Computed values

| formula | system | theory | remark | binding energy (positive if bound) relative to interstitial H 5.7 Å into the amorphous Si3N4 (Fermi level at the CBM of Al0.25Ga0.75N) [eV] |
|---|---|---|---|---|
| Si₂=N• dangling bond with added H near the polar-face Si<sub>3</sub>N<sub>4</sub>/Al<sub>0.25</sub>Ga<sub>0.75</sub>N interface | Al<sub>0.25</sub>Ga<sub>0.75</sub>N(0001) metal face/a-Si<sub>3</sub>N<sub>4</sub> interface 1, 2.8 Å into the Si<sub>3</sub>N<sub>4</sub> | r2SCAN | one site in one model; a lower structure may be missing; the defect moves or rebonds away from this site; not checked against measurements | -0.17 |